Computed values

crystal; symmetry; functional; result
MgF2(100) on top of AlF3(01-12); -; r²SCAN+rVV10 with HSE06 band edges; "valence band step from AlF3 to MgF2 -0.256 eV; conduction band step from AlF3 to MgF2 -1.37 eV"
VCrSi4; P2; DFT-r2SCAN; "mass density 4.93 g/cm³; energy relative to competing phases 23 meV per atom; atomisation energy per atom 4.81 eV atom⁻¹; density of states at the Fermi level 0.28 per eV per atom"
SrxPb1−xHfO3 (x = 0.5)/SrHfO3 heterojunction, strained to Sr0.5Pb0.5HfO3 (001); -; a dielectric-dependent hybrid + spin-orbit coupling; "valence band step from SrHfO3 to Sr0.5Pb0.5HfO3 1.21 eV; calculated band gap Eg of Sr0.5Pb0.5HfO3 4.27 eV; calculated band gap Eg of SrHfO3 6.44 eV"
P-3m1 HfSe2(0001) on P41212 TeO2(101), fit 2; -; r²SCAN+rVV10 with HSE06 band edges; "valence band step from TeO2 to HfSe2 1.08 eV; conduction band step from TeO2 to HfSe2 -2.05 eV"